DFT results

With HSE06 on r²SCAN+rVV10 geometries, we obtain for Si-substituted polar orthorhombic HfO2 (6.25% of cation sites) with plane-by-plane dopant filling of adjacent cation planes normal to the Pca2_1 c axis (stress-free Hf30Si2O64 supercell, uniform polarization switching with interchange of the polar and nonpolar layers) (remark: another path to the same state is lower) a computed band gap (at the transition state) of 6.37 eV. Calculations on Mg-Ti co-doped h-BN-like AlN (25% Mg, 25% Ti of cation sites), constrained to be planar (fully relaxed, single Al24Mg12Ti12N48 SQS) with LDA (remark: the same calculation in HSE06 missed its lab check) yield a computed band gap (counting any defect levels) of 0.65 eV. With r²SCAN+rVV10, we obtain for wz-AlN:Zn,Si with 8.33% Zn and 8.33% Si as percentages of all cation sites ((0001) film, in-plane biaxial strain -3%, a single quasi-random Al40Zn4Si4N48 configuration) (remark: the same calculation in HSE06 missed its lab check) a computed band gap (counting any defect levels) of 4.02 eV. With rev-vdW-DF2 with spin-orbit coupling, we obtain for a bilayer of α-In2Se3-type Ga2Se3 (fourfold side up) on α-In2Se3-type Ga2Se3 (fourfold side down) in AbBcA CaBbC stacking (registry given bottom first, anions in caps) (remark: not checked against measurements) a computed band gap of 0.70 eV. With HSE06, we obtain for wurtzite AlN alloyed with Er at 8.33% of the cation sites (fully relaxed, single Al44Er4N48 SQS) (remark: this method missed its lab check; 4f levels left out) a computed band gap (counting any defect levels) of 5.02 eV. Calculations on P21/c monoclinic HfO2 with 3.12% Al and 3.12% Gd cation-site substitution and 1.56% compensating O-site vacancies (fully relaxed, single Hf30AlGdO63 SQS) with r2SCAN (remark: not checked against measurements; 4f levels left out) yield a computed band gap (counting any defect levels) of 4.46 eV. As measured, AlN (P63mc) has a band gap of 6.2 eV (2H, direct). Calculations on aluminum nitride with RPBE//rev-vdW-DF2 (remark: on a k-mesh that can miss the band edges) yield a computed band gap of 4.16 eV. Calculations on the (100) 180° domain wall in orthorhombic Pca21 Hf0.75Ce0.25O2 (with the tetragonal pattern kept and the polar layers shifted by half a cell, cations ordered with one Ce in each 12-atom cell) with r²SCAN+rVV10 (remark: not checked against measurements) yield a computed band gap (of a single domain, on the supercell's k-mesh) of 2.27 eV, a computed band gap (with the walls, on the supercell's k-mesh) of 2.26 eV, a valence band edge relative to a single domain's of -0.02 eV and a conduction band edge relative to a single domain's of -0.03 eV.